| Crystal | Space group | Case | Method | Remark | Result |
|---|---|---|---|---|---|
| RhSn2Cu9 | Immm | - | HSE06 hybrid DFT | - | density of states within about 0.4 eV of the Fermi energy 0.314 states/eV per atom; mixing enthalpy with respect to I4/mmm Cu3Sn and I4/mmm Cu3Rh -5.697 meV atom⁻¹ |
| RuCu3 | P-6m2 | - | r2SCAN meta-GGA | - | density of states within about 0.2 eV of the Fermi energy 0.717 states/eV per atom; orientationally averaged unscreened plasma frequency 6.746 eV; unscreened plasma energy in the basal plane 7.372 eV; Drude ħω_p (c-axis component) 5.276 eV; orientationally averaged ρλ figure of merit 6.636 10⁻¹⁶ Ω m²; in-plane ρ_0 × λ (⊥ c) 5.376 10⁻¹⁶ Ω m² |
| RhIn2 | Fm-3m | - | r2SCAN meta-GGA | - | density of states within about 0.2 eV of the Fermi energy 0.492 states/eV per atom; average Fermi velocity 8.926 10⁵ m/s; orientationally averaged unscreened plasma frequency 7.263 eV; orientationally averaged ρλ figure of merit 8.998 10⁻¹⁶ Ω m² |
| HfGeSi2O8 | Immm | - | r2SCAN meta-GGA | - | density 6.438 g/cm^3; nearest-neighbor distance averaged over all atoms 1.824 Å; a 5.755 Å; b-axis lattice constant 6.150 Å; lattice parameter c 6.345 Å |
| In2Ga4AlP7 | Imm2 | +1% uniaxial strain along [100] | r2SCAN meta-GGA | - | longest Ga bond length in the first coordination shell 2.391 Å; avg. transverse strain ε_T -0.237 % |
| Ta2CSe2 | R-3m | - | DFT-LDA | - | density of states within about 0.2 eV of the Fermi energy 0.194 states/eV per atom |
| BiBaK | F-43m | - | r2SCAN meta-GGA | without LO-TO splitting | top zone-centre optical mode 111 cm⁻¹ |
| ordered In0.5Ga0.5As0.25P0.5Sb0.25 | P2 | at 2 GPa | DFT (PBEsol) | doubtful: the gap is so narrow that the bands may be crossed or inverted | theoretical minimum vertical band gap 0.018 eV |